DFT results

We ran r2SCAN+rVV10 on the (211) surface of tolovkite (IrSbS) in P213 (remark: may be polar) and found that its surface energy σ is 1.83 J/m2.